DFT (PBE) run on trigonal ordered Cd₀.₇₅Mg₀.₂₅Se₀.₅Te₀.₅ (P3m1) finished: conduction-band effective mass = 0.09 m_0